We ran r2SCAN meta-GGA on KLaZrSnO6 in I-4 (-2% biaxial strain in the (110) plane) and found that its c-axis lattice parameter is 8.135 Å, its D$_{calc}$ is 6.065 g/cm³, its mean distance to the closest neighbouring atom is 2.148 Å, its distance from potassium to the closest atom in its first coordination shell is 2.696 Å, its longest K–X distance (X = first-shell neighbor) is 3.514 Å and its lattice strain perpendicular to the (110) planes is 1.495 %.

We ran DFT-LDA on C$_{18}$H$_{4}$Cl$_{4}$As$_{4}$S$_{4}$ in P$\bar{1}$, #2 (under 0.5 GPa) and found that its cell volume per atom is 14.2 Å³/atom.

When SbP in C2/m, #12 (under 0.5 GPa) is calculated with r2SCAN meta-GGA, the near-Fermi-level density of states (DOS, window half-width ≈ 0.2 eV) is 0.208 states/eV per atom and the average band velocity magnitude at E$_{F}$ is 10.55 10⁵ m/s.

We ran LAK on PNbO$_{4}$ in C2/c, #15 and found that its cell volume per atom is 14.8 Å³/atom.

We ran DFT (PBEsol) on BiPb$_{2}$I in R$\bar{3}$m, #166 and found that its Voigt–Reuss–Hill shear modulus is 17.71 GPa, its polycrystalline Young's modulus (Hill) is 45.37 GPa, its elastic stiffness c11 is 60.31 GPa, its elastic stiffness c12 is 21.24 GPa, its elastic stiffness c13 is 26.44 GPa and its elastic stiffness c33 is 44.08 GPa.

We ran r2SCAN meta-GGA on ordered Mg$_{0.4}$Zn$_{0.6}$O in Imm2, #44 (under biaxial strain of -3% in the (001) plane) and found that its average electron effective mass is 0.28 mₑ.

We ran HSE06 hybrid DFT on PbSiGe2 in Amm2 and found that its near-Fermi-level density of states (DOS, window half-width ≈ 0.2 eV) is 0.028 states/eV per atom.

When BiPbSbB$_{2}$O$_{7}$ in R3, #146 is calculated with r2SCAN meta-GGA, the hole eff. mass (directional harmonic avg.) is 0.681 mₑ.